With DFT (r2SCAN), we obtain for the (10-17) surface of Sc7B10S2 (P-6m2) a surface energy of 1.87 J/m2.
Calculations on rhombohedral Tc<sub>3</sub>Mo<sub>3</sub>NaTe<sub>3</sub>Se<sub>5</sub> (R3) with r2SCAN+rVV10 yield a calculated band gap of 1.03 eV.